DFT results

hydroxylated monoclinic HfO2(-111), with 2.3 terminal OH and 2.3 bridging OH per nm², ordered monolayer of the silanetriol C18H40O3Si (O-H* + R-Si(OH)3 → O-Si(OH)2R* + H2O, R = octadecyl), 2.29 molecules per nm², 1 per cell by r2SCAN+rVV10 on rev-vdW-DF2 geometries (remark: this kind of calculation missed its lab check; such changes were mostly too negative; the silanes aren't cross-linked; protons moved, so the layer isn't quite the equation's product; includes a rearrangement of the surface) => surface-dipole contribution to the work function change on coating (vacuum-level step, no band bending) -1.30 eV
N_O in amorphous Ga-Zn oxide (Ga:Zn = 2:1), at an O site originally bonded to Ga at 1.83 Å, Ga at 1.84 Å, Zn at 2.02 Å by DD-PBE0 (remark: a learned potential made the glass; not checked against measurements, and a related check on crystals missed; a single hole may be bound too weakly; one site in one model) => charge-state transition level (+/0) under the CBM 2.54 eV, charge-state transition level (0/−) under the CBM 1.25 eV, charge-state transition level (+/0) referenced to the VBM 1.96 eV, charge-state transition level (0/−) referenced to the VBM 3.26 eV
alpha-Al2O3 (R-3c), chlorine–hafnium complex (Cl_{O}–Hf_{Al}), charge +1, spin 1/2, about C1 symmetry, nucleus: O with 3 Al at 1.81 to 1.96 Å and 1 Hf at 2.01 Å, 2.01 Å from the atom with the most spin by HSE06 => a_iso(¹⁷O) 1.28 MHz, anisotropic ¹⁷O hyperfine coupling constant b (A∥ = a + 2b) -6.51 MHz, ¹⁷O C_Q 2.09 MHz, η_Q 0.38, spin density integrated over the atom's Voronoi cell 0.065 electrons, integrated p spin density inside the atomic PAW sphere 0.016 electrons
amorphous multicomponent oxide with In, Ga and Zn cations in a mole ratio of 2:1:2, O atom (bonded to 3 In and 1 Zn at 1.96 to 2.45 Å), defect-free, quenched sample 7 by LAK on r2SCAN geometries (remark: such values missed their lab check; a learned potential made the glass; the sign means little, as η is near 1) => C_Q(¹⁷O) -1.77 MHz